{"compound": "Hf4Ba5O13", "space_group": "I4/mmm", "system": "ε_[001] = -2%, uniaxial", "method": "PBEsol", "mean atomic volume [Å³ per atom]": 14.7}
{"compound": "Ga2Al2BAs5", "space_group": "P1", "system": "P1 order with 63% unlike pairs", "method": "r2SCAN", "mean atomic volume [Å³ per atom]": 20.8}